DFT results

- t-HfO2, uniaxial [001] strain of -1.2%: PBEsol strain averaged over the two transverse directions 0.138 %
- IrCuAl2 [No. 186], uniaxial [1-100] strain of -2.4%: PBEsol strain averaged over the two transverse directions 0.737 %
- D023 HfAl3 [No. 139], uniaxial [001] strain of -1%: PBEsol strain averaged over the two transverse directions 0.203 %
- HfTiNbN3 [No. 107], uniaxial [110] strain of +0.5%: PBEsol strain averaged over the two transverse directions -0.089 %